First-principles data

## silver nickel vanadium oxide (Ag₅Ni₂V₃O₁₂) in No. 5
r2SCAN+U results
density: 5.43 g/cm³